Computed values

Calculations on a neutral Zn vacancy (site 2 of 2) in MgRh4Zn3 (R-3m) (32-atom cell) with optB88-vdW yield a near-Fermi-level density of states (DOS, window half-width ≈ 0.4 eV) of 0.916 states/eV per atom.
Calculations on PdIn2(111) surface (Fm-3m) (film 7.3 angstroms in thickness) with PBEsol yield a surface energy of 0.85 J m⁻².
Calculations on a substitutional vanadium impurity at the Ta site in ordered Zr0.5Ti0.5TaSi4 (C2) (1 out of 6) with r2SCAN yield an a of 3.567 Å, a unit-cell parameter b of 14.06 Å, a length of lattice vector c of 7.183 Å, an average distance from the impurity site to the 10 nearest atoms of 2.656 Å and a change in average atomic volume of -0.928 %.
With PBEsol, we obtain for YScAlInN4 (Cm) a mean interatomic distance between scandium and its 6 nearest neighbouring atoms of 2.231 Å and a mean interatomic distance between aluminum and its 6 nearest neighbouring atoms of 2.154 Å.